First-principles data

With r²SCAN, we obtain for Ba$_{3}$SiO$_{5}$ (tribarium silicate) (space group P$\bar{4}$3m) an electron Frohlich coupling of 2.66, an electron polaron binding of 133 meV, an electron polaron mass of 0.75 m_e, a hole Frohlich coupling of 5.93 and a mean longitudinal polar phonon of 48 meV.